First-principles data

r2SCAN shifted to the HSE06 gap run on BaRhTeO6 (P312, #149) finished: refractive index at 589 nm (across c) = 2.66, refractive index at 589 nm (along c) = 2.07